DFT results

Within ωB97M-V/SMD//B3LYP-D4, the second intermediate in the aqueous cleavage of the Si-O bond of Si(OSiH3)3-OSiH3 (a cluster model of SiO2) by HF with HCl (3 further explicit waters, etchant at 1 mol/L, its parts already together, associative path; at this point: adduct) is found to have a Si(central)–O(leaving) Wiberg index of 0.31, an IAO atomic charge at the Si centre of 1.92 e, a q_IAO(leaving O) of -0.83 e and a Wiberg bond index of the newly formed Si–F bond of 0.52. Within ωB97M-V/SMD//B3LYP-D4, the first transition state in water of acid Si-O bond hydrolysis in Si(OH)₃-OSi(OH)₃, cluster model of SiO₂, with H₃O⁺ (6 further explicit waters, etchant at 1 mol/L, associative path; at this point: Si-O forms) is found to have a Si(central)–O(leaving) Wiberg index of 0.68, an IAO atomic charge at the Si centre of 1.90 e, a q_IAO(leaving O) of -1.02 e and a Si-O Wiberg bond order (forming bond) of 0.27. Within ωB97M-V/SMD//B3LYP-D4, the first transition state in the aqueous cleavage of the Si-O bond of SiF3-OZr(OH)3 (a cluster model of a silicate of Zr) by H3PO4 (3 further explicit waters, etchant at 1 mol/L, associative path; at this point: Si-O forms) is found to have a Si(central)–O(leaving) Wiberg index of 0.89, an IAO atomic charge at the Si centre of 2.06 e, a q_IAO(leaving O) of -0.97 e and a Si-O Wiberg bond order (forming bond) of 0.13. Within ωB97M-V/SMD//B3LYP-D4, the first intermediate in the aqueous cleavage of the Si-O bond of Si(OH)3-OAs(OH)2 (a cluster model of arsenic-doped oxide) by H2F3⁻ (3 further explicit waters, etchant at 1 mol/L, associative path; at this point: adduct) is found to have a Si(central)–O(leaving) Wiberg index of 0.58, an IAO atomic charge at the Si centre of 1.90 e, a q_IAO(leaving O) of -0.99 e and a Wiberg bond index of the newly formed Si–F bond of 0.47.